Computed values

Compound & Space group & Theory & Theoretical band gap [eV] \\
\hline
ordered AlSb$_{0.25}$As$_{0.75}$ & P-43m, #215 & PBE0@PBE & 1.9 \\
Cd$_2$MgTe$_3$ & P3m1, #156 & r2SCAN+D4 & 1.5 \\